DFT results

Formula & Symmetry & System & Functional & Average DOS within approximately ±0.2 eV of the Fermi level [states/eV per atom] \\
\hline
SrCuIn$_2$Ge & I4mm & lattice parameters set to SrAuIn$_2$Ge values & optB88-vdW & 0.244 \\